crystal  space group  case  method  result
Tl3SbS3  R3m  (01-12) face  DFT (r2SCAN)  surface energy σ 0.2 J m-2
tsumoite (bismuth monotelluride)  -  -  HSE06 with spin-orbit coupling  computed band gap 0.0 eV
KCaAsO4  R-3  -  r2SCAN+rVV10  magnetic moment per atom 0.0 μB/atom
ZrZn16Ge15As8P24  P1  (1-10) face  DFT (r2SCAN)  surface energy σ 0.9 J m-2
FeB-type TiSi  Pnma  (001) surface  DFT (r2SCAN)  work function Φ 4.0 eV
UCo2Si2  I4/mmm  -  DFT (r2SCAN)  rms Fermi velocity 3.93 10⁵ m/s; Drude plasma frequency for E ∥ a 3.67 eV; plasma frequency for light polarized along b 3.67 eV; plasma frequency ω_p along c 4.27 eV
Nb2ReMn3  P63/mmc  -  DFT (r2SCAN)  volume per atom 15 Å3/atom
Eu2RuH6  Fm-3m  -  DFT (r2SCAN)  magnetic moment per atom 1.6 μB/atom